Computed values

orthorhombic NiZnSi (Imma) | DFT (PBEsol) | DOS within ~0.2 eV of E_F 0.477 states/eV per atom | G_VRH 61.11 GPa | E_Hill 159.9 GPa | VRH Poisson's ratio 0.308 | polycrystalline P-wave velocity 5.984 km/s | shear sound speed (polycrystalline) 3.151 km/s
rhombohedral CsRb2BiF6 (R3), biaxially strained by -1% in the (0001) plane | HSE06 hybrid DFT | calculated VBM–CBM gap 6.22 eV
AgTlS (Pnma) | DFT (PBEsol) | lowest zone-center optical phonon frequency (negative if imaginary) 25.29 1/cm
tetragonal CsZn4BiAs2 (P4/mmm), uniaxial strain ε = -2% along [001] | HSE06 hybrid DFT | energy relative to the unstrained structure 1.387 meV/atom | longitudinal stress in uniaxial tension (+) or compression (−) -0.817 GPa
LiZrIrSn (F-43m) | DD-PBE0 | calculated VBM–CBM gap 1.83 eV
rhombohedral Ba2AuCu (R3m), uniaxial strain ε = +2.4% along [1-100] | DFT-LDA | DOS within ~0.2 eV of E_F 0.680 states/eV per atom | ⟨v_F⟩ 3.500 10⁵ m/s
orthorhombic NbPt (Pmma), +1.6% axial strain along [001] at fixed cross-section | LDA (VWN) | calculated VBM–CBM gap 0.00 eV [observed: unstrained NbPt (phase not stated): band gap = 0 eV (a metal, no gap)]
tetragonal Ga2AlPAs2 (I-4m2) | DFT (PBEsol) | formation energy -0.37 eV/atom
trigonal ordered AlP0.5Sb0.5 (P3m1), uniaxial strain ε = +3% along [11-20] | TM | energy relative to the unstrained structure 6.127 meV/atom | longitudinal stress in uniaxial tension (+) or compression (−) 2.657 GPa
trigonal Ga5AlP4As2 (P3m1) | TASK | CBM effective mass 0.29 m_e
orthorhombic VW3 (Immm) | r2SCAN meta-GGA | DOS within ~0.2 eV of E_F 0.375 states/eV per atom | ⟨v_F⟩ 7.227 10⁵ m/s | intraband plasma frequency ω_p (isotropic average) 6.543 eV | directionally averaged resistivity–mean free path product 10.05 10⁻¹⁶ Ω m²
tetragonal ordered Cs0.5Na0.5MgP (P4mm) | r2SCAN meta-GGA | volume 27.2 A^3/atom
orthorhombic K2Mg3PbP4 (C222) | PET-OMat-S (machine-learned potential) (remark: without LO-TO splitting) | highest optical phonon frequency at Γ 328 1/cm
orthorhombic Mo2PtNi (Cmmm) | RPA@PBEsol (remark: doubtful: it includes the strain energy of another functional's geometry) | formation energy -0.13 eV/atom
tetragonal CuAgB2S4 (I-4), biaxially strained by -1.2% in the (100) plane | r²SCANh | calculated direct band gap 2.871 eV | energy relative to the unstrained structure 2.112 meV/atom | avg. in-plane stress (+ = tension) -1.877 GPa
trigonal NaAgTiF6 (P312) | DFT (PBEsol) (remark: doubtful) | directional harmonic mean hole mass ⟨1/m_h*⟩⁻¹ 8.351 m_e
tetragonal TiNiSi (P4/nmm) | HISS+SOC | DOS within ~0.2 eV of E_F 0.283 states/eV per atom
monoclinic Ga2Al4PNAs4 (Cm) | PET-OMAD-S (machine-learned potential) | formation energy -0.42 eV/atom
AgLiIn2Se4 (I-4) | HLE16 | CBM effective mass 0.29 m_e
stannite Cu2HgGeTe4 (I-42m), in the Cu2HgSiTe4 lattice | HLE16 | calculated direct band gap 0.202 eV
cubic ZnNbCu4 (F-43m) | PBEsol+SOC | DOS within ~0.2 eV of E_F 0.846 states/eV per atom
hexagonal NbHfS4 (P-6m2) | r²SCAN+D3(BJ) | lowest zone-center optical phonon frequency (negative if imaginary) 22.45 1/cm
low quartz (SiO2) | r²SCAN+D3(BJ)-ATM | one-third of the trace of the high-frequency dielectric tensor 2.405 | n_∞ (orientational average) 1.551 | birefringence (n_e − n_o) 0.009 [observed: electronic permittivity = 2.4 (α-quartz), refractive index = 1.553 (quartz, at 589.3 nm, 293 K), size of the birefringence = 0.009 (quartz, amethyst quartz)]
rhombohedral In7P2As3Sb2 (R3m) | PET-OMat-S (machine-learned potential) | G_VRH 22.35 GPa | E_Hill 57.58 GPa | C11 78.63 GPa | C12 29.93 GPa | C13 25.57 GPa | C33 88.21 GPa
tetragonal Cs4TlBr5 (I4), biaxially strained by +0.5% in the (001) plane | r2SCAN meta-GGA | volume 47.0 A^3/atom
tetragonal Li4SrN2 (I4_1/amd) | PET-OMAD-S (machine-learned potential) | C44 21.49 GPa | VRH Poisson's ratio 0.247 | polycrystalline P-wave velocity 6.417 km/s | shear sound speed (polycrystalline) 3.721 km/s | Debye temperature derived from elastic moduli 514.4 K
trigonal In2AlNSb2 (P3m1), under an applied pressure of 2 GPa | DFT (PBEsol) (remark: doubtful: the result may have an error that comes from the set-up or the analysis) | intrinsic resistivity at 300 K 124.3 μΩ·cm
Sr2HfO4 (Pbam), -3% biaxial strain in the (001) plane | r2SCAN meta-GGA | energy relative to the unstrained structure 21.79 meV/atom | avg. in-plane stress (+ = tension) -8.074 GPa
monoclinic Ag5Sn (C2) | AM05 | volume 17.6 A^3/atom
trigonal ordered Hg0.375Mg0.625S0.625Se0.375 (P3m1) | sX-LDA | calculated direct band gap 0.910 eV
PdGe (P213) | PET-OMAD-S (machine-learned potential) | lowest zone-center optical phonon frequency (negative if imaginary) 60.89 1/cm
MgZn5CdTe7 (Cm) | MACE-MPA-0 (machine-learned potential) | lowest zone-center optical phonon frequency (negative if imaginary) 27.16 1/cm